DFT results

gaseous CFCl (name: chlorofluoromethylene) was studied in ωB97X-D3(BJ), where its zero-point energy equals 0.152 eV.
gaseous AlMe(SH)⁻ (singlet, anion of: methyl(sulfanyl)aluminium) was studied in ωB97X-D3(BJ), where its zero-point energy equals 1.188 eV, its ω_min (harmonic) equals 71 cm-1 and its largest harmonic wavenumber equals 3080 cm-1.
gaseous NbF3Cl2⁺ (doublet, cation of: dichlorotrifluoroniobium) was studied in ωB97X-D3(BJ), where its zero-point energy equals 0.268 eV, its ω_min (harmonic) equals 32 cm-1 and its largest harmonic wavenumber equals 820 cm-1.
gaseous Hf(CF3)(OMe)3⁺ (doublet, rearranged, cation of: trimethoxo(trifluoromethyl)hafnium) was studied in ωB97X-D3(BJ), where its zero-point energy equals 3.666 eV.
Within ωB97X-D3(BJ), gaseous SnMe2I2 (name: diiododimethyltin) is found to have a zero-point energy of 2.023 eV.
Within ωB97X-D3(BJ), gaseous HI⁻ (doublet, in loosely held pieces, anion of: hydrogen iodide) is found to have a zero-point energy of 0.037 eV and an ω_harm of 590 cm-1.
Within ωB97X-D3(BJ), gaseous CF2BrCF2Br⁺ (doublet, cation of: 1,2-dibromotetrafluoroethane) is found to have a zero-point energy of 0.676 eV, an ω_min (harmonic) of 62 cm-1 and a largest harmonic wavenumber of 1352 cm-1.
gaseous SnCl3(NCO) (name: trichloro(isocyanato)tin) was studied in ωB97X-D3(BJ), where its zero-point energy equals 0.471 eV, its ω_min (harmonic) equals 24 cm-1 and its largest harmonic wavenumber equals 2338 cm-1.
gaseous Co(NH2)⁻ (quartet, anion of: amidocobalt) was studied in ωB97X-D3(BJ), where its zero-point energy equals 0.620 eV.
gaseous TiCl(NH2)⁺ (doublet, cation of: amidochlorotitanium) was studied in ωB97X-D3(BJ), where its zero-point energy equals 0.710 eV, its ω_min (harmonic) equals 126 cm-1 and its largest harmonic wavenumber equals 3583 cm-1.
gaseous SnEt3 (name: triethyltin) was studied in ωB97X-D3(BJ), where its zero-point energy equals 5.319 eV.
Within ωB97X-D3(BJ), gaseous PbCl3⁻ (singlet, anion of: lead trichloride) is found to have a zero-point energy of 0.065 eV.
Within ωB97X-D3(BJ), gaseous Si(nPr)(OMe)2 (name: dimethoxo(propyl)silicon) is found to have a zero-point energy of 4.908 eV.
gaseous RhCp(OH2)⁻ (quartet, in loosely held pieces, anion of: aqua(cyclopentadienyl)rhodium) was studied in ωB97X-D3(BJ), where its zero-point energy equals 2.869 eV.
Within ωB97X-D3(BJ), gaseous TaS2⁺ (singlet, cation of: tantalum disulfide) is found to have a zero-point energy of 0.087 eV.
Within ωB97X-D3(BJ), gaseous Bi(NMe2) (name: (dimethylamido)bismuth) (remark: a ground state's spin is unsure) is found to have a zero-point energy of 2.212 eV.
gaseous SeHMe (name: hydrido(methyl)selenium) was studied in ωB97X-D3(BJ), where its zero-point energy equals 1.227 eV, its ω_min (harmonic) equals 206 cm-1 and its largest harmonic wavenumber equals 3196 cm-1.
gaseous MoH2F4⁺ (doublet, rearranged, cation of: tetrafluorodihydridomolybdenum) was studied in ωB97X-D3(BJ), where its zero-point energy equals 0.713 eV, its ω_min (harmonic) equals 110 cm-1 and its largest harmonic wavenumber equals 3905 cm-1.
Within ωB97X-D3(BJ), gaseous Zr(SiH3)Cl3⁻ (doublet, anion of: trichloro(silyl)zirconium) is found to have a zero-point energy of 0.722 eV, an ω_min (harmonic) of 45 cm-1 and a largest harmonic wavenumber of 2116 cm-1.
Within ωB97X-D3(BJ), gaseous MnI3⁻ (sextet, anion of: manganese triiodide) is found to have a zero-point energy of 0.051 eV.
Within ωB97X-D3(BJ), gaseous GaH3(NMe3)⁻ (doublet, in loosely held pieces, anion of: trihydrido(trimethylamine)gallium) (remark: the ion is at best metastable) is found to have a zero-point energy of 3.770 eV.
Within ωB97X-D3(BJ), gaseous HfCp2(OMe)2 (name: bis(cyclopentadienyl)dimethoxohafnium) is found to have a zero-point energy of 6.915 eV.
Within ωB97X-D3(BJ), gaseous MoF5(SH) (name: pentafluoro(sulfanyl)molybdenum) is found to have a zero-point energy of 0.616 eV, an ω_min (harmonic) of 82 cm-1 and a largest harmonic wavenumber of 2773 cm-1.
gaseous Si(NH2)(NMe2)2⁺ (singlet, cation of: amidobis(dimethylamido)silicon) was studied in ωB97X-D3(BJ), where its zero-point energy equals 5.339 eV.
gaseous C2HF (name: fluoroacetylene) was studied in ωB97X-D3(BJ), where its zero-point energy equals 0.566 eV, its ω_min (harmonic) equals 441 cm-1 and its largest harmonic wavenumber equals 3497 cm-1.
Within ωB97X-D3(BJ), gaseous MoCl4(PMe3)2⁻ (quartet, anion of: tetrachlorobis(trimethylphosphine)molybdenum) is found to have a zero-point energy of 6.416 eV.
Within ωB97X-D3(BJ), gaseous SbEt3⁺ (doublet, cation of: triethylantimony) is found to have a zero-point energy of 5.372 eV.
Within ωB97X-D3(BJ), gaseous B(GeH3)Cl2⁺ (doublet, cation of: dichloro(germyl)borane) is found to have a zero-point energy of 0.794 eV, an ω_min (harmonic) of 31 cm-1 and a largest harmonic wavenumber of 2278 cm-1.
gaseous NbOCl3 (name: trichlorooxoniobium) was studied in ωB97X-D3(BJ), where its zero-point energy equals 0.201 eV, its ω_min (harmonic) equals 107 cm-1 and its largest harmonic wavenumber equals 1090 cm-1.
Within ωB97X-D3(BJ), gaseous Ir(Me-amd) (name: (N,N'-dimethylacetamidinato)iridium) is found to have a zero-point energy of 3.592 eV.
gaseous Si(OH)3(OEt) (name: ethoxytrihydroxysilane) was studied in ωB97X-D3(BJ), where its zero-point energy equals 3.142 eV.
Within ωB97X-D3(BJ), gaseous AlMe2(StBu)⁻ (doublet, anion of: (tert-butanethiolato)dimethylaluminium) is found to have a zero-point energy of 5.291 eV.